rev-vdW-DF2 gives the reaction Rh(acac)(cod)* → Rh(cyclo[CH2CH2CHCHCH2CHCHCH])(acac)* + H* on Rh(111) (acac: acetylacetonate, cod: 1,5-cyclooctadiene) (remark: this method missed its lab check) an ETS − EIS, with the adsorbed reactant as initial state of 0.74 eV and an ETS − E(gas-phase reactant) of -1.95 eV. r2SCAN+rVV10 gives one Au adatom on free-standing graphene with a H-saturated four-atom hole (one C and its three neighbours removed), one H per each of 6 edge atoms (remark: not checked against measurements; the highest hop lies on one face, not in the crossing) a through-sheet diffusion barrier from where the atom lands of 1.25 eV. rev-vdW-DF2 predicts that H2O adsorbed on Ru(0001) with an O precoverage of 3.9 nm⁻² (cell cross-section 1.02 nm^2) has a q_Bader(ads) of 0.08 e, a Δφ on adsorption of -0.54 eV and a maximum harmonic vibrational wavenumber of the adsorbate of 3626 1/cm. ωB97X-D3(BJ) predicts that gaseous Ru(C2H5)(C6H6)I has an electric dipole moment of 6.75 D. ωB97M-V//ωB97X-D3(BJ) predicts that the gas-phase dissociation Ta(GeH3)Cl4⁺ (rearranged) → Ta(GeH3)Cl3⁺ + Cl (remark: not checked against measurements) has an energy of dissociation at 0 K of 2.98 eV. LDA on r2SCAN+rVV10 geometries predicts that a substrate-free HfO2 film with a thickness of 2 cation layers, cut parallel to the (100) plane of the polar Pca21 crystal (c-axis polarization, substitution of 2 F for one O on both sides of the slab (2 per side, cell area 25 Å²)) (remark: not checked against measurements; rough, as the bare film leaves this phase) has a reaction energy relative to the bare film per O replaced by 2 F, consuming HF and releasing H2O (negative if favorable) of -2.227 eV. r2SCAN+rVV10 predicts that Pca21-phase Hf0.5Zr0.5O2 with aluminum on 6.25% of its cation sites, 1.56% of its O sites vacant to compensate and a further 3.12% vacant without compensation (fully relaxed, one Hf15Zr15Al2O61 SQS, uniform shift-across (SA) switching path through Pbcm, O passing through the cation planes) (remark: not checked against measurements) has an energy barrier for polarization reversal of 142.5 meV per formula unit, a relative energy of the reversed state (initial state = 0, dopants not redistributed) of 38.1 meV per formula unit and a spontaneous polarisation along c, taken as half the switched charge of 70.9 μC/cm². PBE0-D3(BJ)//ωB97X-D3(BJ) predicts that the dissociation of an isolated OsOCl molecule into OsCl and O⁻ upon capture of a free electron (remark: not checked against measurements) has a 0 K thermochemical threshold energy of 4.54 eV.